When a (100)-oriented intermetallic IrPt4Pd3 surface in I4/mmm (9.7 Å film) is calculated with HSE06, the electron work function is 5.47 eV.

When a (110)-oriented intermetallic Hf2ZnIn surface in P4/mmm (10.7 Å film) is calculated with r²SCAN, the surface formation energy is 1.57 J m-2.

When FeNiSe4 (iron nickel selenide) in C2/m is calculated with r2SCAN+rVV10, the average interlayer distance d is 5.243 Å.

When a (100)-oriented SrZnOTe surface in Cmc21 (8.5 Å film) is calculated with HSE06, the calculated band gap is 3.14 eV.

When a neutral Zn-on-Au antisite in RuAuZn2 in P4/mmm (32-atom cell, from the pure elements) is calculated with PBEsol, the E_form is 0.00 eV.

When Cs2CdGeS2O2 in C2 is calculated with SCAN+rVV10 (remark: doubtful: it includes the strain energy of another functional's geometry), the formation enthalpy is -1.36 eV per atom.

We ran LDA on a slab model of the (100) surface of PtSnSe (platinum tin selenide) (about 9 Å thick, with Ge for the outermost Sn) and found that its valence band maximum below the vacuum level is 5.08 eV.

When the (10-10) surface of PdNiGe in P-62m (16.1 Å film) is calculated with r²SCAN, the ⟨d_NN⟩ is 2.398 Å, the slab thickness between the outermost nuclei is 14.73 Å and the minimum interatomic distance is 2.319 Å.

When antiperovskite La3InC is calculated with PBEsol, the average DOS within approximately ±0.4 eV of the Fermi level is 0.781 states/eV per atom.

When Gd(Sc) in wolframite-type scandium orthoniobate (1 in 4) is calculated with MACE-MPA-0 (machine-learned potential), the substitutional energy is 0.05 eV.

When the (11-20) surface of BaMg2Au in R3m (9.6 Å film) is calculated with HISS (remark: doubtful: it includes the strain energy of another functional's geometry), the surface formation energy is 0.61 J m-2.

We ran HSE06 on intermetallic NbAu2Zn3 in P4/mmm and found that its calculated band gap is 0.00 eV.